Calculations on the gas-phase reaction Si(CH3)3(NHSi(CH3)3) + C6H5OH → Si(CH3)3(OC6H5) + Si(CH3)3(NH2) (second reactant: a molecular model of a phenolic hydroxyl; surface modeled: an oxidised carbon mask, or a resist) with ωB97X-D3(BJ) yield a length of the first reactant's silicon–nitrogen bond undergoing reaction of 1.73 Å, a Mayer bond order of the first reactant's reacting silicon–nitrogen bond of 1.08, a Hirshfeld partial charge on Si at the reaction center of the first reactant of 0.42 e, a H–O interatomic distance for the bond undergoing reaction in the second reactant of 0.96 Å and a H–O Mayer bond order in the second reactant (reacting bond) of 0.96. With ωB97X-D3(BJ), we obtain for the transition state of the gas-phase reaction Ti(N(CH3)2)4 + SiH(NH2)3 → TiH(N(CH3)2)3 + Si(NH2)3(N(CH3)2) (singlet path; second reactant: a molecular model of a hydride on nitride; surface modeled: silicon nitride) a distance between the Si and N atoms of the bond being made of 2.36 Å and a Mayer bond order (MBO) of the Si–N bond being formed of 0.26. Calculations on the first saddle point on the pathway for aqueous-phase Si–N cleavage by H2SO4 in a Si(NH2)2(OH)–NHSiH3 cluster representing silicon nitride (3 further explicit waters, etchant at 1 mol/L, its parts already together, associative path; at this point: Si-O forms and H transfer) with B3LYP-D4/C-PCM yield a distance between the central Si and the leaving N of 1.691 Å, an imaginary frequency (absolute value) of 98 cm⁻¹, an internuclear distance of the nascent Si–O bond of 2.629 Å and a ∠(forming bond, bond to LG) of 79 °. With B3LYP-D4/C-PCM, we obtain for the third activated complex of the reaction in which H3PO4 splits the silicon–nitrogen bond of Si(CH3)(NH2)2-NHSiH3 (a cluster mimicking SiCN) in aqueous solution (3 further explicit waters, etchant at 1 mol/L, associative path; at this point: 2 H transfers) a distance between the central Si and the leaving N of 1.823 Å and an imaginary frequency (absolute value) of 951 cm⁻¹. Calculations on the second transition state in the aqueous cleavage of the Si-N bond of Si(OH)3-NH2 (a cluster model of silicon nitride) by acid hydrolysis with H3O⁺ (6 further explicit waters, etchant at 1 mol/L, associative path; at this point: H transfer) with B3LYP-D4/C-PCM yield a distance between the central Si and the leaving N of 1.936 Å and an imaginary frequency (absolute value) of 436 cm⁻¹. With B3LYP-D4/C-PCM, we obtain for the fifth transition state in the aqueous cleavage of the Si-N bond of Si(OSiH3)(NH2)2-NHSiH3 (a cluster model of silicon oxynitride) by H3PO4 (3 further explicit waters, etchant at 1 mol/L, associative path; at this point: Si-N breaks) a distance between the central Si and the leaving N of 3.105 Å and an imaginary frequency (absolute value) of 59 cm⁻¹. Calculations on the gas-phase reaction MoO2Br2 + Si(NH2)4 → MoO(OSi(NH2)3)(NH2)Br2 (second reactant: a molecular model of an amino group; surface modeled: silicon nitride) with ωB97X-V (remark: the new group bends back onto the metal, which a surface may not allow) yield a Si···N distance for the cleaved bond in the product of 3.62 Å, a Mayer bond order of the broken Si-N bond in the product of 0.00, a d(Mo–N) of the new bond in the product of 1.92 Å, a Mo-N Mayer BO (bond formed, product) of 1.27, a d(Si–O) of the new bond in the product of 1.66 Å and a Si-O Mayer BO (bond formed, product) of 1.05. Calculations on the fourth transition state in the aqueous cleavage of the Si-N bond of Si(NH2)(OH)2-NHSiH3 (a cluster model of silicon nitride) by water (3 further explicit waters, in pure water, associative path; at this point: Si-N breaks) with B3LYP-D4/C-PCM yield a distance between the central Si and the leaving N of 2.359 Å and an imaginary frequency (absolute value) of 156 cm⁻¹. Calculations on the reaction of SiH3N(CH3)2 with CH3OH to form SiH3OCH3 and HN(CH3)2 in the gas phase with ωB97X-D3(BJ) yield a length of the first reactant's silicon–nitrogen bond undergoing reaction of 1.72 Å, a Mayer bond order of the first reactant's reacting silicon–nitrogen bond of 1.11, a Si partial charge in the first reactant (Hirshfeld scheme) of 0.34 e, a H–O interatomic distance for the bond undergoing reaction in the second reactant of 0.96 Å and a H–O Mayer bond order in the second reactant (reacting bond) of 0.98. With B3LYP-D4/C-PCM, we obtain for the fourth transition state in the aqueous cleavage of the Si-N bond of Si(NH2)2(OH)-NHSiH3 (a cluster model of silicon nitride) by water (helped by HF) (3 further explicit waters, etchant at 1 mol/L, associative path; at this point: Si-N breaks) a distance between the central Si and the leaving N of 2.760 Å and an imaginary frequency (absolute value) of 35 cm⁻¹. Calculations on the third transition state in the aqueous cleavage of the Si-N bond of Si(NH2)3-NHBH2 (a cluster model of SiBN) by HF with H3O⁺ (3 further explicit waters, etchant at 1 mol/L, its parts already together, associative path; at this point: 2 H transfers) with B3LYP-D4/C-PCM yield a distance between the central Si and the leaving N of 1.744 Å and an imaginary frequency (absolute value) of 921 cm⁻¹. Calculations on the second transition state in the aqueous cleavage of the Si-N bond of Si(NH2)2F-NHSiH3 (a cluster model of silicon nitride) by NH2O⁻ (3 further explicit waters, etchant at 1 mol/L, associative path; at this point: H transfer) with B3LYP-D4/C-PCM yield a distance between the central Si and the leaving N of 1.746 Å and an imaginary frequency (absolute value) of 704 cm⁻¹. With ωB97X-D3(BJ), we obtain for the transition state of the gas-phase reaction Si(CH3)3(NHSi(CH3)3) + B(OH)(OSiH3)2 → Si(CH3)3(OB(OSiH3)2) + Si(CH3)3(NH2) (singlet path; second reactant: a molecular model of boron's hydroxyl; surface modeled: silica) a bond-breaking Si···N distance of 1.88 Å, a Si–N Mayer BO (bond being broken) of 0.79, a bond-breaking H···O distance of 1.65 Å, a H–O Mayer BO (bond being broken) of 0.08, a distance between the Si and O atoms of the bond being made of 2.35 Å and a Mayer bond order (MBO) of the Si–O bond being formed of 0.25. Calculations on Si(OH)F2-NHSiH3(aq) (bond at the dash intact, prior to any attack) with B3LYP-D4/C-PCM yield a distance between the central Si and the leaving N of 1.676 Å. With B3LYP-D4/C-PCM, we obtain for the sixth transition state in the aqueous cleavage of the Si-N bond of Si(NH2)3-N(CH3)2 (a cluster model of SiCN) by water (helped by H3PO4) (3 further explicit waters, etchant at 1 mol/L, associative path; at this point: Si-N breaks) a distance between the central Si and the leaving N of 3.069 Å and an imaginary frequency (absolute value) of 65 cm⁻¹. With B3LYP-D4/C-PCM, we obtain for the third transition state in the aqueous cleavage of the Si-N bond of Si(OH)3-N(SiH3)2 (a cluster model of silicon nitride) by HO2⁻ (keeping its O-O bond) (3 further explicit waters, etchant at 1 mol/L, associative path; at this point: Si-N breaks) a distance between the central Si and the leaving N of 2.302 Å and an imaginary frequency (absolute value) of 112 cm⁻¹. Calculations on the second transition structure in the reaction where the OH⁻ anion cleaves the Si–N bond of Si(OH)3–NH2 (a molecular model of silicon nitride) in water (3 further explicit waters, etchant at 1 mol/L, associative path; at this point: H transfer) with B3LYP-D4/C-PCM yield a distance between the central Si and the leaving N of 1.866 Å and an imaginary frequency (absolute value) of 864 cm⁻¹. With B3LYP-D4/C-PCM, we obtain for the third transition state in the aqueous cleavage of the Si-N bond of Si(CH3)2(NH2)-NHSiH3 (a cluster model of SiCN) by water (helped by H3PO4) (3 further explicit waters, etchant at 1 mol/L, associative path; at this point: Si-N breaks) a distance between the central Si and the leaving N of 2.567 Å and an imaginary frequency (absolute value) of 90 cm⁻¹. With B3LYP-D4/C-PCM, we obtain for the third transition structure along the Si–N scission pathway for the aqueous reaction of OH⁻ with silicon nitride modeled as a Si(NHSiH3)(OH)2-NHSiH3 cluster (3 further explicit waters, etchant at 1 mol/L, associative path; at this point: Si-N breaks and H transfer) a distance between the central Si and the leaving N of 2.345 Å and an imaginary frequency (absolute value) of 110 cm⁻¹. With B3LYP-D4/C-PCM, we obtain for the first intermediate in the aqueous cleavage of the Si-N bond of SiF3-NHSiH3 (a cluster model of silicon nitride) by two HF (3 further explicit waters, etchant at 1 mol/L, its parts already together, associative path; at this point: adduct) a distance between the central Si and the leaving N of 1.744 Å. With B3LYP-D4/C-PCM, we obtain for the fourth transition state in the aqueous cleavage of the Si-N bond of Si(OSiH3)(NH2)2-NHSiH3 (a cluster model of silicon oxynitride) by water (helped by H3PO4) (3 further explicit waters, etchant at 1 mol/L, associative path; at this point: H transfer) a distance between the central Si and the leaving N of 1.809 Å and an imaginary frequency (absolute value) of 722 cm⁻¹. With ωB97X-D3(BJ), we obtain for the reactant complex of the gas-phase ligand exchange Si(CH3)3(N(CH3)2) + SiH2Cl2 → SiCl(CH3)3 + SiH2ClN(CH3)2 (singlet spin state) a Si–N distance (bond broken in the reaction) of 1.80 Å, a Mayer bond order of the Si–N bond broken in the reaction of 0.84, a Si–Cl distance (bond broken in the reaction) of 2.07 Å, a Mayer bond order of the Si–Cl bond broken in the reaction of 1.07, a distance between the Si and Cl atoms that become bonded in the reaction of 3.50 Å and a Mayer bond order (MBO) of the Si–Cl bond created during the reaction of 0.03. With B3LYP-D4/C-PCM, we obtain for the second intermediate in the aqueous cleavage of the Si-N bond of Si(OH)3-NH2 (a cluster model of silicon nitride) by water (helped by NH3) (3 further explicit waters, etchant at 1 mol/L, associative path; at this point: adduct) a distance between the central Si and the leaving N of 1.993 Å. Calculations on the fourth transition state in the aqueous cleavage of the Si-N bond of Si(OH)3-NHCH3 (a cluster model of SiCN) by OH⁻ (3 further explicit waters, etchant at 1 mol/L, associative path; at this point: Si-N breaks) with B3LYP-D4/C-PCM yield a distance between the central Si and the leaving N of 2.735 Å and an imaginary frequency (absolute value) of 74 cm⁻¹.